First-principles data

| Formula | Space group | System | Functional | Remark | Result |
|---|---|---|---|---|---|
| a single Ag adatom on bare GaN(10-10) | - | unreacted with the surface | r2SCAN+rVV10 | this method missed its lab check | adatom adsorption energy vs. free atom, sign chosen so that positive means bound 1.70 eV |
| Ar–Ge pair (neutral atoms, isolated) | - | lowest electronic state found | scalar-relativistic r2SCAN | - | highest occupied molecular orbital energy at a separation of 0.5 Å -2.99 eV; highest occupied molecular orbital energy at a separation of 0.6 Å -3.54 eV; highest occupied molecular orbital energy at a separation of 0.7 Å -3.30 eV; highest occupied molecular orbital energy at a separation of 0.8 Å -3.29 eV; highest occupied molecular orbital energy at a separation of 0.9 Å -3.32 eV; highest occupied molecular orbital energy at a separation of 1 Å -3.35 eV |
| HfO2/SiO2 gate stack on Si(110) | - | Hf atom (bonded to 6 O at 1.96 to 2.17 Å; 1.4 Å into the amorphous HfO2 from the SiO2/HfO2 interface nearest the channel's lower face) in a stack | r2SCAN ΔSCF on HSE06 geometries | atoms' shifts narrowly missed their lab check; one small model of the interface; a final state kept from drawing electrons into an empty level; the frozen core made Hf's shifts 21% too large in test molecules | Hf 4f core-electron binding energy shift (ΔCEBE), with the a-HfO2 interior average set to zero 0.06 eV |
| Si2H6(ads) → SiH3SiH2(ads) + H(ads) on tetragonal MoSi2(110) (Mo/Si termination) | - | - | RPBE//rev-vdW-DF2 | it probably has a faster way to split | TS energy vs. gas-phase reactant -0.33 eV |
| α-Al2O3 | R-3c | Y on Al's site | DD-RSH-CAM | the carriers may be the host's own; a charge may not be stable; the host's gap may be too wide | (1+/2+) level relative to the valence band maximum 0.81 eV; (1+/2+) level's depth below the conduction band minimum 9.17 eV |
| bare Cu(111) | - | C atom (in C4FeO4; bonded to O and Fe; one of 2 alike) of reacted Fe(CO)5 (split into C4FeO4 (on Cu) and CO (on Cu)), coverage 1.14 per nm² | RPBE ΔSCF on r2SCAN+rVV10 geometries | not checked against measurements; other products may be lower | core-level C 1s binding-energy shift (relative to C bonded to O and Fe in gaseous Fe(CO)5, the mean over its unlike such atoms, after adding the adsorbate-free surface's work function) -3.13 eV |
| atomic Cl adsorbed on α-cristobalite SiO2(101) with 4.9 Si-H per nm² | - | coverage 0.61 per nm², reacted: on 1 Si, H came loose from the slab, and in the surface 1 Si-H bond opened | HSE06-D3//r2SCAN+rVV10 | not checked against measurements; other products may be lower | reactive adsorption energy from the gas (negative if exothermic) -0.98 eV |
| hydroxylated m-ZrO2(-111) with 4.5 bridging OH/nm² | - | reaction O-H* + MoO2Cl2 → O-MoO2Cl* + HCl at a full inhibitor layer of butanal (bound by butanal + H* → C4H9O*; 3.0 per nm²), 1.33 nm² cell, gas at 10 Pa | transition-state theory on optB88-vdW//r2SCAN+rVV10 | not checked against measurements; a lower path may exist; from a constrained structure, not a true saddle; other bonds change too; the top may be a constrained point on the way into the layer; with estimated vibrations | log10 of the net turnover frequency in s⁻¹ at 250 °C, neglecting competing reactions 1.8; log10 of the net turnover frequency in s⁻¹ at 400 °C, neglecting competing reactions 1.0; log10 of the net turnover frequency in s⁻¹ at 550 °C, neglecting competing reactions 0.6 |
| reduced-density amorphous InGaZnO4 (ρ = 4.75 g cm⁻³) | - | O atom (bonded to 1 In and 2 Zn; 3.43 Å from the defect) at an O vacancy (charge 0; the missing O was bonded to 1 In, 1 Ga and 1 Zn; nearest metals In at 1.5 Å, Zn at 1.7 Å, Ga at 2.7 Å, Zn at 2.9 Å and Zn at 3.5 Å) | HSE06 on r2SCAN geometries | such values missed their lab check; a learned potential made the glass; includes a lasting rearrangement of the glass; the sign means little, as η is near 1 | ¹⁷O C_Q 4.92 MHz |
| amorphous mixed oxide of indium, gallium and zinc in the atomic proportions 3:1:2 | - | H atom (of a hydroxyl; nearest O at 0.966 and 2.52 Å; its O has In at 2.21 Å (which has 5 O), In at 2.26 Å (6 O), In at 2.37 Å (6 O)) at interstitial H (charge +1; as a hydroxyl; nearest metals Ga at 2.7 Å, In at 2.8 Å, In at 2.8 Å, In at 2.8 Å and Zn at 2.9 Å) | LAK on r2SCAN geometries | such values missed their lab check, which had only other elements; a learned potential made the glass; includes a lasting rearrangement of the glass | ²H NMR quadrupolar coupling parameter C_Q 0.306 MHz; EFG asymmetry parameter η 0.01 |
| acetylacetone (enol) adsorbed on 4H-SiC(0001), with one OH on each top Si atom | - | coverage 1.02 per nm², intact | RPBE-D3//r2SCAN+rVV10 | not checked against measurements; an idealized termination | E_ads (negative for stable adsorption) -0.52 eV |
| neutral aqueous hydrolysis of Ga(OH)2(H2O)–PH2 (a cluster mimicking GaP) at the Ga–P bond | - | 6 further explicit waters, in pure water, hydrolysis | ωB97M-V/SMD//B3LYP-D4 | this method missed its lab check; in ωB97M-V/SMD it lies below a neighboring minimum, so is no barrier from that side; includes the metal's uptake of water; the metal may hold too few waters | free energy of the second transition state (Ga–P bond breaking) relative to the isolated reactants at 25 °C 2.7 kJ/mol |